Computed values

At the r²SCAN level, an O atom (bonded to 2 In, 1 Ga and 1 Zn; 2.97 Å from the defect) at an O vacancy holding one H (charge +1; as H on metal; the missing O was bonded to 2 In and 2 Zn; nearest metals Zn at 1.9 Å, In at 2.1 Å, In at 2.9 Å, Zn at 3.1 Å and Ga at 3.1 Å) in amorphous indium gallium zinc oxide with an atomic ratio of In:Ga:Zn = 3:1:2 (remark: such values missed their lab check; a learned potential made the glass) shows a ¹⁷O quadrupolar coupling constant C_Q of 1.44 MHz and a quadrupolar asymmetry parameter ηQ of 0.22.
According to PBEsol ΔSCF on r2SCAN+rVV10 geometries, a C atom (bonded to 3 H and Al; one of 2 alike) of intact adsorbed AlMe2Cl on α-cristobalite SiO2(101) with 4.9 F per nm² (coverage 0.61 per nm²) (remark: not checked against measurements) has a C 1s photoelectron binding-energy shift ΔEb, taking C bonded to 3 H and Al in gaseous AlCl(CH3)2 as zero of -0.84 eV.
At the DD-PBE0 on HSE06 geometries level, Si on Zr's site in monoclinic ZrO2 (P21/c) (charge -1, spin 1/2, about C1 symmetry) shows a total spin population on the O atoms of 0.34 electrons, a total spin population on the Si atoms of 0.61 electrons and a total spin population on the Zr atoms of 0.05 electrons.
According to r²SCAN, Mg substituting for Hf in a TiN(001)/monoclinic HfO2(010)/TiN(001) stack carrying 3.7 extra O atoms per nm² (3.2 Å from the electrode's outer plane at interface 1, in the monoclinic HfO2, at a site bonded to 6 O, 9.4×10¹³ per cm²) (remark: one site in one model) has a Bader electrons gained by the electrode from the defect of -0.71, a minimum bond length at the Mg atom (Mg–O bond) of 1.96 Å and a QTAIM atomic charge of Mg of 1.77 e.
At the r2SCAN+rVV10//rev-vdW-DF2 level, Al(CH3)Cl(ads) → Al(CH3)(ads) + Cl(ads) on the Co(0001) surface (remark: the same calculation in rev-vdW-DF2 missed its lab check) shows an ETS − EIS, with the adsorbed reactant as initial state of 0.01 eV.
According to B3LYP-D4/C-PCM, the second transition state in the aqueous cleavage of the Si-Cl bond of Si(SiH3)3-Cl (a cluster model of silicon after a halogen's etch) by water (3 further explicit waters, in pure water, associative path; at this point: Si-Cl breaks and H transfer) has an internuclear distance of the scissile Si–Cl bond to the leaving group of 2.640 Å and an imaginary-mode frequency νi (magnitude) of 234 cm⁻¹.
According to HSE06 on r2SCAN+rVV10 geometries, lanthanum- and fluorine-doped Hf0.5Zr0.5O2 in the nonpolar Pbcn o-phase (6.25% of cation sites and 3.12% of anion sites, respectively) (stress-free, one quasi-random Hf15Zr15La2O62F2 cell) (remark: not checked against measurements) has a HOMO energy relative to the polar Pca2_1 phase, anion-aligned of -0.28 eV and a CBM position referenced to the CBM of the polar Pca21 phase, using anion alignment of 0.22 eV.
At the LDA on r2SCAN+rVV10 geometries level, V_O at the 180° (010) DW in polar o-phase HfO2 (Pca2_1) (with the tetragonal pattern reversed and the polar layers in register, which is locally Pbca, charge +2, defect at (0.25, 0.75, 0.25) of the non-polar parent's cell, 3-fold O site, one defect per 106 Å² of wall, wall moving with oxygen crossing the cation plane) (remark: not checked against measurements) shows an activation energy for motion of an equal area of pristine domain wall of 1.542 eV.